{"formula": "HCO* → CO* + H* step on an Rh(111) surface pre-dosed with 6.0 CO per nm²", "case": "cell cross-section 1.01 nm^2", "xc": "rev-vdW-DF2", "remark": "this method missed its lab check on clean surfaces' barriers", "Ea from the adsorbed reactant [eV]": 0.48, "Ea of the reverse step, with the products adsorbed apart as the reference [eV]": 1.33, "ΔΔE_TS (covered − clean, each vs. gas phase) [eV]": 0.12}
{"formula": "CH3C(O)CHC(CH2)O(a) → CH3C(O)CHCCH2(a) + O(a) on the Mo(321) facet", "xc": "r²SCAN+rVV10//rev-vdW-DF2", "remark": "the same calculation in rev-vdW-DF2 missed its lab check", "Ea from the adsorbed reactant [eV]": 0.81}
{"formula": "bond scission in cyclo[C(CH(CH3)2)CH2CH2CH(CH3)CHCH]* that forms cyclo[C(CH(CH3)2)CH2CH2C(CH3)CHCH]* and an adatom of H on Ru(0001)", "xc": "optB88-vdW//rev-vdW-DF2", "remark": "the same calculation in rev-vdW-DF2 missed its lab check", "Ea from the adsorbed reactant [eV]": 0.68}
{"formula": "HCO(a) → CH(a) + O(a) on the Ir(211) facet", "xc": "optB88-vdW//rev-vdW-DF2", "remark": "the same calculation in rev-vdW-DF2 missed its lab check", "Ea from the adsorbed reactant [eV]": 1.12}